DFT results

1. the reaction Mo(acac)3* → Mo(acac)2* + acac* on Mo(110) precovered with 24.0 B per nm², 1.75 nm² cell, acac: acetylacetonate: RPBE//rev-vdW-DF2 (remark: the search may have missed a lower arrangement of the layer; DFT didn't follow the whole path) E<sub>TS</sub> − E(gas-phase reactant) 0.93 eV
2. surface reaction BH<sub>3</sub>_ads → BH<sub>2</sub>_ads + H_ads on Ru(0001) with 6.9 × 10¹⁴ cm⁻² of preadsorbed Cl, supercell area of 1.02 nm²: r²SCAN+rVV10//rev-vdW-DF2 (remark: the same calculation in rev-vdW-DF2 missed its lab check on clean surfaces' barriers; the saddle has no imaginary mode on a rigid slab; any barrier to entering the layer is left out; the saddle is mainly another motion than the bond's breaking) E<sub>TS</sub> − E(gas-phase reactant) -1.62 eV
3. reaction RhCp(CO)2* → Rh(cyclo[CCHCHCHCH])(CO)2* + H* on Rh(211) precovered with 11.2 H per nm², supercell area of 1.78 nm²: RPBE//rev-vdW-DF2 (remark: the barrier may be too low, as DFT didn't follow the whole path; DFT didn't follow the whole path; the saddle is mainly another motion than the bond's breaking) E<sub>TS</sub> − E(gas-phase reactant) -0.42 eV
4. reaction IrCp(CO)2* → Ir(CO)2* + (Cp)* on Ir(211) precovered with 5.5 H per nm², supercell area of 1.82 nm²: rev-vdW-DF2 (remark: this method missed its lab check on clean surfaces' barriers; the saddle is mainly another motion than the bond's breaking) E<sub>TS</sub> − E(gas-phase reactant) -3.46 eV